DFT results

Formula  Space group  System  Method  Result
tetragonal scandium silver carbide (ScAgC)  P4/mmm, no. 123  -  r2SCAN  total magnetic moment per atom 0.00 μB/atom
orthorhombic tantalum manganese silicide (TaMnSi$_2$)  Pbam, no. 55  -  r2SCAN  maximum on-site magnetic moment 2.12 μB; saturation magnetic polarisation J$_s$ 0.00 T; unsigned degree of spin polarisation at E$_F$ 0.00 %; FM stabilisation energy against the most favourable competing order -18 meV per magnetic atom
hexagonal yttrium magnesium oxide (Y$_2$MgO$_4$)  P6$_3$/mmc, no. 194  -  r2SCAN  enthalpy of formation -3.51 eV per atom
MgGa2SiP4  I-42m  -  r2SCAN  ρ$_{calc}$ 3.18 g/cm³; energy relative to competing phases 18 meV atom⁻¹; atomisation energy per atom 3.71 eV per atom
monoclinic bismuth gallium oxide (BiGaO$_3$)  Pc, no. 7  -  r2SCAN+rVV10  volume per atom 12.8 Å3/atom
triclinic zirconium(IV) oxynitrate (ZrO(NO$_3$)$_2$)  P-1, no. 2  -  r2SCAN+rVV10  total magnetic moment per atom 0.00 μB/atom
tetragonal copper thorium oxide (Cu$_2$ThO$_4$)  P4$_2$/nnm, no. 134  -  r2SCAN+U  shear modulus G 70 GPa; E-modulus 187 GPa
tetragonal barium calcium germanide (Ba$_4$CaGe)  P4/mmm, no. 123  -  r2SCAN  maximum on-site magnetic moment 0.06 μB; saturation magnetic polarisation J$_s$ 0.00 T; unsigned degree of spin polarisation at E$_F$ 0.00 %; FM stabilisation energy against the most favourable competing order -118 meV per magnetic atom
Sc3B4C  C2/m  -  r2SCAN  ρ$_{calc}$ 3.73 g/cm³; energy relative to competing phases 41 meV atom⁻¹; atomisation energy per atom 6.34 eV per atom; density of states at the Fermi energy 0.30 per eV per atom
orthorhombic gallium zirconium tantalum nitride (GaZrTaN$_4$)  Pnma, no. 62  non-spin-polarized  r2SCAN  enthalpy of formation -1.11 eV per atom
YFe2B2  I4/mmm  (103) surface  PBEsol  work function Φ 3.84 eV
monoclinic GeNbO  C2/m, no. 12  -  r2SCAN  enthalpy of formation -1.27 eV per atom